Simulation summary

We ran PET-MAD-S 1.6 (machine-learned potential) on Y12SiGeTe6Se4 (C2/m) and found that its B_0 is 61 GPa.
We ran MACE-MPA-0 (machine-learned potential) on Lu4Te3O4 (C2/m) and found that its formation energy is -2.69 eV per atom.
When a silicon substitutional on arsenic in InAs (indium monoarsenide) (substituted fraction x = 1/16) is calculated with PBEsol (remark: doubtful), the net spin magnetization integrated over the cell is 0.393 μ_B and the maximum local spin moment is 0.025 μ_B.
We ran PBEsol on a neutral vacancy on the barium sublattice in BaAgSn (P4/nmm) (supercell size: 24 atoms) and found that its N(E) within ~0.4 eV of E_F is 0.672 states/eV per atom.
When the (100) surface of Cu2GeS3 (copper germanium sulphide) (Cmc21) (11.0-Å-thick slab) is calculated with HSE06, the surface energy is 0.18 J/m2.
We ran HSE06 on the (11-20) surface of BaPdAgZn (R3m) (6.7 Å film) and found that its calculated band gap E_g is 0.00 eV.
We ran BLYP on neutral zinc on the hafnium site in ZnHfN2 (I-42d) (supercell size: 32 atoms) and found that its net spin magnetization integrated over the cell is 0.003 μ_B and its maximum local spin moment is 0.000 μ_B.
When the (10-10) surface of BaIrO3 (barium iridium trioxide) (P63mc) (4.9-Å-thick slab) is calculated with PBEsol, the surface energy is 0.49 J/m2.
When CdZn2STe2 (P3m1) is calculated with PBEsol, the electron band mass is 0.09 m0.
When the LiNbO3-type LiReO3(11-20) surface (5.1-Å-thick slab) is calculated with r2SCAN+rVV10, the E_vac − E_F is 3.94 eV.
We ran PBEsol on a neutral vacancy on the palladium sublattice (11-fold site) in Pd7AlGe2 (I4/mmm) (30-atom simulation cell, with respect to the elemental phases) and found that its formation energy E_f is 1.49 eV.
We ran r²SCAN on a neutral native tin interstitial in TiSn3S8 (R-3m) (24-atom simulation cell, with respect to the elemental phases) and found that its formation energy E_f is -0.16 eV.
When Ta4SiSe8 (F-43m) is calculated with PBEsol, the lowest zone-center optical phonon frequency (negative if imaginary) is -87.85 cm-1.
When P substituting for O (4-fold site) in orthorhombic CaZrO3 (Pnma) (1 in 24) is calculated with DD-RSH-CAM (remark: doubtful), the calculated largest energy gap near the Fermi level is 2.635 eV.
We ran r²SCAN on a zinc substitutional on gallium in TiMo2GaC2 (P63/mmc) (substituted fraction x = 1/8) and found that its N(E) within ~0.4 eV of E_F is 0.401 states/eV per atom.
When Se substituting for Br (site 1 of 2) in Tl2ReBr6 (C2/m) (1 in 24) is calculated with r2SCAN+rVV10 (remark: not the ground state), the net spin magnetization integrated over the cell is 11 μ_B and the maximum local spin moment is 2.124 μ_B.